{"compound": "tetragonal ordered In₀.₅Al₀.₅N", "space_group": "I4̄2d, no. 122", "method": "PET-OMat-S (machine-learned potential)", "cell volume per atom [Å³/atom]": 13.1}